Computed values

gaseous La(OMe)⁻, doublet, anion of: methoxolanthanum
functional: ωB97X-D3(BJ)
zero-point vibrational energy (ZPVE): 1.090 eV
lowest harmonic frequency: 93 cm⁻¹
highest ν_harm: 3006 cm⁻¹

a-In–Ga–Zn–O with cation ratio In:Ga:Zn = 2:1:1, O atom (bonded to 3 In and 1 Zn; 3.18 Å from the defect) at an O vacancy (charge +2; the missing O was bonded to 3 In and 1 Zn; nearest metals In at 2.2 Å, In at 2.6 Å, Zn at 2.7 Å, In at 2.7 Å and In at 3.3 Å)
functional: r2SCAN
remark: not checked against measurements; a learned potential made the glass; includes a lasting rearrangement of the glass; without the cell's charged background, about 0.2 eV higher per unit of positive charge; with the core hole its sign may differ
initial-state chemical shift of the O 1s binding energy from its mean in the defect-free film: -0.34 eV
initial-state chemical shift of the O 1s XPS binding energy from the same atom's defect-free value: -0.22 eV

Σ83 (119)[1-10] symmetric tilt grain boundary in rock-salt MgO
functional: PBEsol
remark: not checked against measurements
separation work: 0.91 J/m2

the gas-phase dissociative ionization e⁻ + Te(iPr)F → Te(iPr) + F⁺ + 2 e⁻
functional: r2SCAN-D4//ωB97X-D3(BJ)
remark: not checked against measurements; a structure keeps a stray imaginary mode
thermochemical reaction threshold ΔE(0 K): 21.10 eV

2H-AlN, nitrogen vacancy defect (Vac_{N}), charge -2, spin 1/2, about Cs symmetry, nucleus: Al with 3 N at 2.02 to 2.04 Å, with the most spin
functional: HSE06
remark: the isotropic part lacks core polarization
isotropic hyperfine parameter a for ²⁷Al: -5.73 MHz
axial part b of the aluminum-27 hyperfine interaction (A∥ = A_iso + 2b): -15.0 MHz

gaseous Fe(CO)⁻, quartet, anion of: carbonyliron
functional: ωB97M-V//ωB97X-D3(BJ)
remark: the doublet is spin-contaminated, so the true gap may differ much; spin-contaminated
electronic energy of the S = 1/2 state relative to the S = 3/2 state: 0.49 eV

benzene adsorbed on Ir(111), with a quarter layer of O in fcc hollows (2×2), 0.98 intact molecules per nm²
functional: rev-vdW-DF2
remark: not checked against measurements; a bond of the surface opens
adsorption energy (negative if bound): -1.48 eV

hydroxylated α-Al2O3 substrate, (0001) face, bridging OH site density 15.3 nm⁻², reaction O-H* + W(NtBu)2(NMe2)2 → O-W(NtBu)2(NMe2)* + HNMe2 (first ligand exchange), A = 1.37 nm² per surface cell
functional: ωB97M-V//r2SCAN+rVV10
remark: r2SCAN+rVV10 missed its lab check on barriers; a lower path may exist; includes a rearrangement after desorption
energetic span of the reaction path, desorption included (largest rise from any state to a later one): 0.91 eV